First-principles data

Formula	Space group	System	Functional	DOS near EF (about ±0.2 eV) [states/eV per atom]
In2CoSc3	P4/mmm, tetragonal	at 5 GPa	WC	0.536